First-principles data

* BaCaSn (space group Pnma, #62), (101) slab: r2SCAN meta-GGA γ_surf 0.57 J m-2
* Hf₈Sn₇O₂₈(CO₄) (space group Fmmm, #69), (101) slab: r2SCAN meta-GGA (remark: perhaps lowered by a distortion) γ_surf 0.91 J m-2